First-principles data

hydroxylated (-111) face of monoclinic-phase HfO2 bearing 2.3 terminal and 2.3 bridging OH groups per square nanometer, C atom (bonded to 3 H and C; 1.9 Å above the adsorbate-free surface's top heavy atom; one of 7 alike) of intact adsorbed Hf(NEt2)4, θ = 0.57 nm⁻² by r2SCAN ΔSCF on r2SCAN+rVV10 geometries (remark: its lab check passed, but had no case like this; at best metastable, as a reacted form is lower) => core-level C 1s binding energy (from the vacuum level of the adsorbate-free surface, calibrated to one measured line) 289.22 eV